formula  symmetry  system  theory  result
tetragonal Rh4Pt5  I4/mmm  -  DFT-r2SCAN  ΔEf -0.02 eV per atom
monoclinic bismuth diselenide (BiSe2)  C2/m  (001) surface  r2SCAN+D4  surface energy γ 0.23 J m-2